When the Al–Cl bond cleavage AlCl* → Al* + Cl* on the Al/Ir-terminated (110) face of IrAl is calculated with optB88-vdW//rev-vdW-DF2 (remark: this method puts whole depositions too far uphill), the ΔE_rxn (species adsorbed separately) is 1.08 eV. When the gas-phase electron-impact dissociative ionization CF3CHF + e⁻ → CF3CH⁺ (rearranged) + F + 2e⁻ (parent molecule: 1,2,2,2-tetrafluoroethyl radical) is calculated with PBE0-D3(BJ)//ωB97X-D3(BJ) (remark: not checked against measurements), the 0 K thermochemical limit for the reaction is 12.70 eV. When gaseous Hf(NMe2)3(OPh) is calculated with PBE0-D3(BJ), the dipole moment μ is 1.71 D, the highest occupied molecular orbital (HOMO) energy is -6.07 eV, the calculated HOMO-LUMO separation is 5.73 eV, the zero-point energy (ZPE) is 887.9 kJ/mol, the standard-state entropy at 298 K is 672 J/(mol K) and the wavenumber of the strongest IR-active mode in the harmonic approximation is 2970 cm⁻¹. When Mg dopant on the Al sublattice at the (10-10)-plane 180° domain wall in wurtzite AlN (IDB* boundary (zigzag), defect carrying charge -1, sheet density of one defect per 93 Å²) is calculated with r²SCAN+rVV10, the distance from Mg to its nearest bonded neighbor at the lowest-energy domain-wall site is 1.99 Å, the Mg Bader charge at the energetically favored wall site is 1.69 e, the d_min(Mg) in the preferred domain is 2.01 Å and the Bader partial charge of the magnesium atom in its preferred domain is 1.69 e. When the polar Pca2₁ phase of HfO2 with 3.12 cat.% Sr and compensating vacancies on 1.56% of O sites ((111)-oriented film at +2% epitaxial strain, biaxial, one Hf31SrO63 special quasirandom structure, uniform switching in which polar layers become spacers and vice versa) is calculated with DFT-PBEsol (remark: not checked against measurements), the energy difference between the reversed and initial states at fixed dopant positions is 11.7 meV per formula unit and the half of the polarisation reversal 2P_s along the c-axis is 45.6 μC cm⁻². When a F_i center in monoclinic zirconia (total magnetization (μB): 2 for q = +1, 1 for q = 0, metastable minimum for q = 0) is calculated with DFT-HSE06 (remark: the same atoms are lower as another defect; from an extrapolated curve; such barriers missed their lab check, and real ones can be far lower), the classical electron trapping barrier from configuration-coordinate potential energy curves, defect charge +1 before capture is 1.87 eV and the Marcus barrier height for electron trapping at the defect with charge +1 is 1.92 eV. When the reaction NH2* → NH* + H* (decomposition of an adsorbed fragment; the group's H moves to a surface N atom that is three or more bonds from its site, and its N atom bonds to a surface Al atom that is two bonds from its site) at two bonded surface atoms (Al-NH2 and N-H) on otherwise clean AlN(11-20) (A_cell = 1.07 nm²) is calculated with HSE06-D3(BJ)//r²SCAN+rVV10 (remark: its k-points omit Γ, so the gap may be too wide), the calculated E_gap (thin slab, incl. surface states, before reaction) is 3.79 eV, the ε_HOMO of the starting slab relative to the vacuum level is -5.83 eV, the lowest unoccupied energy level of the starting slab with respect to vacuum is -2.04 eV, the calculated band gap Eg of the thin slab with surface states at the transition-state geometry is 3.56 eV and the calculated thin-slab band gap including surface states with the products adsorbed is 3.57 eV. We ran r²SCAN on HSE06 geometries on the (F_O–Ge_Si) defect complex in α-quartz silica (P3221, #154) (charge 0, spin 1/2, about C1 symmetry, nucleus: O with 2 Si at 1.62 Å, 3.24 Å from the atom with the most spin) and found that its CQ(¹⁷O) is -5.16 MHz and its net spin within the atom's Voronoi cell is 0.023 electrons. When an ordered monolayer of the thiol C4H10S (R-SH → RS* + ½ H2, R = butyl) on bare Cu(111) surface (grafting density 5.21 molecules/nm², 2 per simulation cell) is calculated with rev-vdW-DF2 (remark: this kind of calculation missed its lab check; without the metal adatoms that real thiolates bind), the ML thickness (top atom of uncoated substrate to top atom of film, leaving out H) is 6.2 Å. We ran DFT-r2SCAN on the C PKA in silicon carbide (SiC) (P63mc, #186) (one simulation of a 22.6 eV primary knock-on atom with 4 bonds to Si on one of the crystallographically distinct 4H sites, supercell of 192 atoms at 0 K, launched in the [-0.03 -0.97 1 0.8] direction, 57° from head-on to a bonded atom, along a line missing the silicon atom 4.1 Å ahead by 1.6 Å) (remark: not checked against measurements) and found that its total formation energy of the relaxed residual defects is 11.73 eV. When XeF2 on H-terminated Si0.5Ge0.5(100)-(2×1), with one H per dimer atom (associative (non-dissociative) adsorption at 0.82 nm⁻²) is calculated with ωB97M-V//r²SCAN+rVV10 (remark: not checked against measurements; one random arrangement of the alloy; at best metastable, as a reacted form is lower in r2SCAN+rVV10), the adsorbate binding energy Eb (more negative = stronger binding) is -0.36 eV. When gaseous SiH2Me2 (name: dimethylsilane) is calculated with ωB97M-V without VV10//ωB97X-D3(BJ) (remark: not checked against measurements), the isotropic static electronic polarizability is 8.13 Å^3. We ran ωB97M-V/SMD//B3LYP-D4 on rupture of the silicon–oxygen bond of the low-k organosilicate model compound Si(CH3)(OH)2-OH by H3PO4 in an aqueous medium (with 3 extra explicit water molecules and 1 M etchant, via an associative route) (remark: this method missed its lab check; in ωB97M-V/SMD it lies below a neighboring minimum, so is no barrier from that side) and found that its Gibbs free energy of TS2 (Si–O bond cleavage) relative to the separated reactants at 25 °C is 56.8 kJ/mol. When the reaction O-H* + Mo(NtBu)2(NMe2)2 → O-Mo(NtBu)2(NMe2)* + HNMe2 (Mo(NtBu)2(NMe2)2 = bis(tert-butylimido)bis(dimethylamido)molybdenum) at a full inhibitor layer of butylphosphonic acid (bound by BuPO3H2 + OH* → PC4H10O3* + H2O; 5.4 per nm²) on amorphous Al2O3 with 7.2 OH per 100 Å² of surface (in-plane cell area 1.11 nm²) is calculated with optB88-vdW//r²SCAN+rVV10 (remark: not checked against measurements; crowded by its periodic images; from a constrained structure, not a true saddle; one patch of a glass that a learned potential made; the reference layer relaxed to a lower form; the slab has a lower form), the activation barrier from the adsorbed state is 18.98 eV. When oxygen vacancy near the a-Al2O3/a-InGaZn4O7 interface (5.0 Å deep in the a-InGaZn4O7 layer measured from interface 2, bonded to 1 Ga, 3 In and 1 Zn) is calculated with HISS (remark: one site in one model; a metastable level in HSE06; the glass itself may hold the carrier; not converged with the cell's size; a lower structure may be missing; the same calculation in HSE06 missed its lab check), the E(+2/+1) − EV, with EV of amorphous InGaZn4O7 is 3.22 eV. When the gas-phase insertion WH2Cp2 + SiCl2 → WH(SiHCl2)Cp2 is calculated with r²SCAN-D4//ωB97X-D3(BJ) (remark: the same calculation in ωB97M-V missed its lab check on transition metals' reaction enthalpies), the molar reaction enthalpy ΔrH at T = 298 K is -214.3 kJ/mol. When a C_Se center in GeAsSe (Pnna, #52) is calculated with DFT-HSE06 (remark: this charge state isn't settled), the distance between C and its nearest neighbor Ge in the +1 charge state is 1.93 Å, the displacement of C from the lattice site in charge state +1 is 1.41 Å, the distance between C and its nearest neighbor Ge in the 0 charge state is 1.94 Å, the displacement of C from the lattice site in charge state 0 is 1.26 Å, the distance between C and its nearest neighbor As in the -1 charge state is 1.95 Å and the displacement of C from the lattice site in charge state -1 is 1.21 Å. We ran LDA on r²SCAN+rVV10 geometries on F in place of O at the 180° domain wall on (010) in polar orthorhombic (Pca21) Hf0.5Zr0.5O2 (with the tetragonal pattern reversed and the polar layers in register, which is locally Pbca, cations ordered in planes that alternate along c, charge +1, defect at (0.25, 0.75, 0.25) of the non-polar parent's cell, 3-fold O site, one defect per 53 Å² of wall) (remark: not checked against measurements; uncorrected for its images' field, which can attract the wall) and found that its binding energy between defect and domain wall, Eb > 0 for attraction is 0.005 eV and its energy difference between the two domains (absolute value) is 0.000 eV. We ran r²SCAN on HSE06 geometries on a vacancy of Hf in monoclinic HfO2 (P21/c) (charge +1, spin 1/2, about C1 symmetry, nucleus: Hf with 7 O at 2.04 to 2.22 Å, 2.22 Å from the atom with the most spin) (remark: a lower, rearranged state exists; the state is in doubt; the isotropic part lacks core polarization) and found that its ¹⁷⁷Hf isotropic hyperfine parameter a_iso is -11.5 MHz and its ¹⁷⁷Hf anisotropic hyperfine parameter b (A∥ = a + 2b) is -0.67 MHz. When the (Se_Si–O_i) defect complex in silicon (Si) (charge +2, atom: O with 2 Si at 1.60 to 1.64 Å, part of the defect) is calculated with r²SCAN ΔSCF (remark: such values missed their lab check; one k-point can split like atoms by about 0.3 eV), the O 1s XPS chemical shift vs. interstitial O (q = 0) is 0.98 eV, the initial-state O 1s binding-energy shift with respect to the O interstitial with charge 0 is 0.98 eV and the O 1s XPS shift due to final-state effects (referenced to interstitial oxygen in the 0 charge state) is 0.00 eV. We ran DFT-r2SCAN on a Zn atom (neighbours O at 1.91, 1.98, 1.99 and 2.00 Å; nearest metal In at 2.99 Å; 2.2 Å from the defect) at an O vacancy (charge +1; the missing O was bonded to 2 Ga and 1 Zn; nearest metals Ga at 1.8 Å, Ga at 1.9 Å, Zn at 2.2 Å, Zn at 3.6 Å and Zn at 3.7 Å) in amorphous In-Ga-Zn oxide (In:Ga:Zn = 1:4:1) (remark: not checked against measurements; a learned potential made the glass; the isotropic part lacks core polarization; this form is never the stable one in HSE06) and found that its a_iso(⁶⁷Zn) is -6.5 MHz, its ⁶⁷Zn HFC tensor principal value of least magnitude is -5.3 MHz, its ⁶⁷Zn hyperfine principal value (intermediate in magnitude) is -5.6 MHz and its largest-magnitude ⁶⁷Zn A-tensor principal component is -8.6 MHz. We ran rev-vdW-DF2 on Ta(N(CH3)2)5 adsorbed on Si-terminated TaSi2(10-12) and found that its adsorption-induced change in zero-point energy is 0.02 eV, its net adsorbate charge (Bader partitioning of the electron density) is 0.04 e, its adsorption-induced work function change at a coverage of one adsorbate per 2.04 nm² is -0.66 eV and its ω_max of the adsorbate (harmonic) is 3061 cm⁻¹. We ran r²SCAN+rVV10 + harmonic transition-state theory on rescaled r²SCAN geometries and vibrations on F diffusing interstitially in cobalt monosilicide (CoSi) (P213, #198) (HF and H2 partial pressures of 1 bar each, dilute-solution approximation, compound formation neglected) (remark: not checked against measurements) and found that its log10 permeability in atoms/(m·s) at 100 °C is -66.2, its log10 permeability in atoms/(m·s) at 400 °C is -28.6 and its log10 permeability in atoms/(m·s) at 800 °C is -11.1. We ran PBE0-D3(BJ) on gaseous [GaH2(SH)]2 and found that its d_Ga-H (central atom-ligand bond) is 1.544 Å, its d_Ga-S (central atom-ligand bond) is 2.399 Å, its IAO charge on the central Ga is 0.37 e, its QTAIM atomic charge q(Ga) at the central atom is 1.22 e and its intramolecular distance between the two central atoms is 3.214 Å.